[DFT (r2SCAN)] Y3AgGa3 (C2/m, No. 12) (remark: metallic, and in good metals electrons carry most of the heat): K/G = 1.65, speed of longitudinal sound waves = 4.76 km/s, sound velocity vT (shear mode) = 2.75 km/s, average sound velocity = 3.06 km/s, Debye temperature = 322 K, lower limit of lattice thermal conductivity = 0.71 W m⁻¹ K⁻¹
[DFT (r2SCAN)] Ca2InRuO6 (P21/c): K/G = 2.15, speed of longitudinal sound waves = 7.03 km/s, sound velocity vT (shear mode) = 3.77 km/s, average sound velocity = 4.21 km/s, Debye temperature = 545 K, lower limit of lattice thermal conductivity = 1.5 W m⁻¹ K⁻¹
[DFT (r2SCAN)] MgCu6Al6 (Immm, No. 71) (remark: metallic, and in good metals electrons carry most of the heat): K/G = 1.99, speed of longitudinal sound waves = 6.20 km/s, sound velocity vT (shear mode) = 3.40 km/s, average sound velocity = 3.79 km/s, Debye temperature = 470 K, lower limit of lattice thermal conductivity = 1.3 W m⁻¹ K⁻¹
[DFT (r2SCAN)] Cu(BF4)F (C2/c, No. 15): K/G = 1.97, speed of longitudinal sound waves = 3.48 km/s, sound velocity vT (shear mode) = 1.92 km/s, average sound velocity = 2.14 km/s, Debye temperature = 276 K, lower limit of lattice thermal conductivity = 0.77 W m⁻¹ K⁻¹